First-principles data

Within DD-r2SCANH with spin-orbit coupling, Ag₆Mo₂O₇IF₃ (space group P3m1) is found to have an excess of the smallest direct bandgap over the fundamental bandgap at the DD-r2SCANH level of 0.40 eV.